Formula; Symmetry; System; Method; Remark; Result
NbSi2 (niobium disilicide); P6_222; vanadium diffusion via vacancies, Nb-site substitutional–vacancy pair, vacancy also on the Nb site; PBEsol on r2SCAN geometries; "not checked against measurements; an upper bound; activation energies built on it missed their lab check"; "Em along [001] 4.96 eV; Em (3D), upper bound 5.08 eV; energy of the highest solute–vacancy exchange transition state above the lowest-energy solute–vacancy pair 4.56 eV"
TiAlN2; I41/amd; Nb migration by the interstitial mechanism, an ordered alloy; PBEsol on r2SCAN geometries; "not checked against measurements; a lower path may be missing"; "Em (3D) 3.23 eV; highest saddle-point energy along the Nb diffusion path relative to bulk Nb 11.59 eV"
ZrC (zirconium(IV) carbide); Fm-3m; Pd diffusion via vacancies, Zr-site substitutional–vacancy pair, vacancy also on the Zr site; optB86b-vdW on r2SCAN geometries; "not checked against measurements; a lower path may be missing; activation energies built on it missed their lab check"; "Em (3D) 4.59 eV; energy of the highest solute–vacancy exchange transition state above the lowest-energy solute–vacancy pair 4.36 eV"
RuSi; Pm-3m; W migration by the vacancy mechanism, on Si's site, paired with a vacancy of Si; RPBE on r2SCAN geometries; "not checked against measurements; an upper bound; activation energies built on it missed their lab check"; "Em (3D) 3.47 eV; energy of the highest solute–vacancy exchange transition state above the lowest-energy solute–vacancy pair 2.57 eV"
TaN (tantalum(III) nitride); P-62m; Ir_i migration; RPBE on r2SCAN geometries; not checked against measurements; "Em along [001] 2.95 eV; Em (3D), upper bound 3.58 eV"
AlOs; Pm-3m; Zr diffusion via vacancies, from substitutional Zr on the Os sublattice plus an Os vacancy, the most stable pair having Zr on an Al site; RPBE on r2SCAN geometries; "not checked against measurements; an upper bound; activation energies built on it missed their lab check"; "Em (3D) 3.13 eV; energy of the highest solute–vacancy exchange transition state above the lowest-energy solute–vacancy pair 1.59 eV"
Ta (elemental tantalum); Im-3m; Ga diffusion via vacancies, Ta-site substitutional–vacancy pair, vacancy also on the Ta site; r²SCAN; not checked against measurements; "Em (3D) 0.95 eV; energy of the highest solute–vacancy exchange transition state above the lowest-energy solute–vacancy pair 0.82 eV; binding energy of the solute–vacancy pair (positive values mean binding) 0.45 eV"
single Si vacancy at the Si-terminated LaSi2(101) surface (ThSi2 type); -; bulk-truncated surface; RPBE; "the same calculation in r2SCAN missed its lab check on pure metals' adatoms; its lowest form is 2 × Si vacancy plus Si adatom; a lower form of the defect may exist; may not be converged with the cell's size; another, rearranged cut of this plane is lower; this ideal face wouldn't be stable in equilibrium"; "migration barrier parallel to [010] 1.18 eV; barrier height for diffusion in the [010] direction (lowest metastable state on the path taken as zero) 0.96 eV; energy of the saddle point for diffusion in the [010] direction with respect to the unreconstructed defect 1.07 eV"
VN (vanadium(III) nitride); P-6m2; K diffusion via vacancies, replacing vanadium, with a vanadium-site vacancy as its partner; PBEsol on r2SCAN geometries; "not checked against measurements; a structure wasn't relaxed in its final electronic state; activation energies built on it missed their lab check"; "activation energy for migration within the (001) plane 3.06 eV; Em (3D), upper bound 3.15 eV; energy of the highest solute–vacancy exchange transition state above the lowest-energy solute–vacancy pair 0.46 eV"
Ni3Si; Pm-3m; Li migration by the vacancy mechanism, on Ni's site, paired with a vacancy of Ni; PBEsol on r2SCAN geometries; "not checked against measurements; an upper bound; activation energies built on it missed their lab check"; "Em (3D) 1.03 eV; energy of the highest solute–vacancy exchange transition state above the lowest-energy solute–vacancy pair 0.48 eV"
Ti3SiC2; P63/mmc; Fe migration by the vacancy mechanism, on Si's site, paired with a vacancy of Si; RPBE on r2SCAN geometries; "not checked against measurements; a lower path may be missing; activation energies built on it missed their lab check"; "activation energy for migration within the (001) plane 0.81 eV; energy of the highest solute–vacancy exchange transition state above the lowest-energy solute–vacancy pair 0.59 eV"
AlIr; Pm-3m; Fe diffusion via vacancies, Ir-site substitutional–vacancy pair, vacancy also on the Ir site; optB86b-vdW on r2SCAN geometries; "not checked against measurements; an upper bound; activation energies built on it missed their lab check"; "Em (3D) 4.43 eV; energy of the highest solute–vacancy exchange transition state above the lowest-energy solute–vacancy pair 3.40 eV"
Mo3Si; Pm-3n; Pt migration by the vacancy mechanism, on Mo's site, paired with a vacancy of Mo; RPBE on r2SCAN geometries; "not checked against measurements; an upper bound; activation energies built on it missed their lab check"; "Em along [010] 2.81 eV; Em (3D), upper bound 3.01 eV; energy of the highest solute–vacancy exchange transition state above the lowest-energy solute–vacancy pair 1.63 eV"
Re (rhenium); P6_3/mmc; Li diffusion via vacancies, Re-site substitutional–vacancy pair, vacancy also on the Re site; optB86b-vdW on r2SCAN geometries; not checked against measurements; "Em (3D) 1.66 eV; energy of the highest solute–vacancy exchange transition state above the lowest-energy solute–vacancy pair 0.87 eV; binding energy of the solute–vacancy pair (positive values mean binding) 0.14 eV"
alpha-quartz germanium(IV) oxide; -; Zn_i migration, path: the lowest for long-range travel along one line, charge +2; HSE06; not checked against measurements; migration energy ΔEm 0.21 eV
hafnon (hafnium(IV) silicate); -; He_i migration, path: the lowest for long-range travel along one line, charge 0; r²SCAN; not checked against measurements; "migration energy ΔEm 0.06 eV; activation volume for migration (positive when the barrier increases with pressure) 0.2 Å³; biaxial strain sensitivity of the activation energy for migration, (001) plane, tension positive -10 meV/%; strain derivative of the migration barrier for uniaxial stress along [100] (tensile strain positive) -5 meV/%"